{"formula": "ZnBe2S3", "sg": "Fdd2", "case": "F on S's site, site 16b at 0.02 0.42 0.62", "xc": "r2SCAN with HSE06 band edges", "luminescence band width at 300 K for capture of a hole by the defect with charge -1 [eV]": 0.49}
{"formula": "beta-Ga2O3", "sg": "C2/m", "case": "Ca on Ga's site next to Mg on Ga's site", "xc": "PBE0", "remark": "the host may rearrange around Ca_Ga–Mg_Ga(+1)", "binding energy for Ca_Ga• + Mg_Ga× -> (Ca_Ga–Mg_Ga)• (isolated defects minus complex) [eV]": 0.40}
{"formula": "strontium gallium niobium oxide (Sr₂GaNbO₆)", "sg": "#87", "case": "Fe_Nb", "xc": "r2SCAN with HSE06 band edges", "remark": "further charges may be stable", "number of unpaired electrons in the +1 charge state": 4, "number of unpaired electrons in the 0 charge state": 3, "number of unpaired electrons in the -1 charge state": 4, "number of unpaired electrons in the -2 charge state": 5, "number of unpaired electrons in the -3 charge state": 4}
{"formula": "3C-SiC", "sg": "F-43m", "case": "interstitial H", "xc": "hybrid DFT (HSE06)", "(+1/-1) level relative to the valence band maximum [eV]": 1.74, "(+1/-1) level's depth below the conduction band minimum [eV]": 0.49}
{"formula": "AgGaGeS₄ (AGGS)", "sg": "#82", "case": "Fe_Ga", "xc": "hybrid DFT (HSE06)", "(0/-1) level relative to the valence band maximum [eV]": 1.40, "(0/-1) level's depth below the conduction band minimum [eV]": 1.68}
{"formula": "EuBi₂O₄I(102)", "sg": "#123", "case": "top layer O, then O and EuBi₂I", "xc": "DFT (r2SCAN)", "local magnetic moment of the topmost Eu atoms [Bohr magnetons]": 6.01}
{"formula": "CaF₂ (calcium fluoride)", "sg": "#225", "case": "Na_Ca", "xc": "DD-RSH-CAM", "remark": "further charges may be stable", "(+2/+1) level relative to the valence band maximum [eV]": 2.93, "(+2/+1) level's depth below the conduction band minimum [eV]": 10.41, "(+1/0) level relative to the valence band maximum [eV]": 2.97, "(+1/0) level's depth below the conduction band minimum [eV]": 10.37, "(0/-1) level relative to the valence band maximum [eV]": 3.85, "(0/-1) level's depth below the conduction band minimum [eV]": 9.49}
{"formula": "yttrium iridium oxide (Y₃IrO₆)", "sg": "#148", "case": "N_O, site (0.03, 0.2, 0.89), multiplicity 18, Wyckoff letter f", "xc": "r2SCAN with HSE06 band edges", "remark": "further charges may be stable", "E_ZPL (electron capture, initial charge 0) [eV]": 2.91, "relaxation energy E_rel (electron capture, initial charge 0) [eV]": 0.71, "mean energy of the phonons coupled to electron capture by a center of charge 0 [meV]": 72, "lower-bound estimate of the Huang–Rhys parameter S for electron trapping in charge state 0": 9.9, "classical barrier for electron capture by multiphonon emission at a center of charge 0 [eV]": 1.70, "free-to-bound emission peak (radiative electron capture, initial q = 0) [eV]": 2.20}